Simulation summary

HSE predicts that Ba2AgSbO6 (space group No. 87) ([001] axis strained uniaxially by -1.2%) (remark: doubtful: two programs disagree under PBEsol) has a hole conductivity effective mass (directional harmonic mean) of 1.821 m0.
r²SCAN gives Mg2CdZnO4 (space group No. 156) (+2.4% equibiaxial strain in (0001), other strain components zero) a hole conductivity effective mass (directional harmonic mean) of 1.085 m0, a strain-induced change in total energy of 11.83 meV atom⁻¹ and a mean biaxial stress (tension positive) of 5.828 GPa.